DFT results

PBEsol gives a (11-20) slab of V4N2PAs (No. 187) (d_slab = 4.5 Å) a surface energy of 1.89 J/m2.

r2SCAN predicts that a (010) slab of BiMnSe3 (No. 11) (d_slab = 5.5 Å) has a work function of 5.23 eV.